Calculated properties

methylated a-SiO2 (SiOCH model) with 2.8 Si-CH3 and 1.4 OH per nm², butylamine adsorbed, 1.45 nm² cell / transition-state theory on r2SCAN+rVV10 (remark: not checked against measurements; one patch of a glass that a learned potential made; the slab may have a lower form) / Arrhenius activation energy of molecular desorption (250 °C): 0.95 eV / log10 of the prefactor of molecular desorption in s⁻¹ (250 °C): 17.9 / log10 of the rate constant of molecular desorption in s⁻¹ (150 °C): 6.6 / log10 of the rate constant of molecular desorption in s⁻¹ (250 °C): 8.8 / log10 of the rate constant of molecular desorption in s⁻¹ (350 °C): 10.3 / log10 of the rate constant of molecular desorption in s⁻¹ (450 °C): 11.3